DFT results

We ran r2SCAN+SOC on Sr substituting for Ba in BaCa3Ir in R-3m (1 in 7) (remark: doubtful: it includes the strain energy of another functional's geometry) and found that its substitutional energy is 0.0 eV.

When Sn substituting for In (site 1 of 5) in In5Al2Sb7 in Cm (1 in 15) is calculated with HSE06 (remark: doubtful: it includes the strain energy of another functional's geometry), the substitutional energy is 1.2 eV.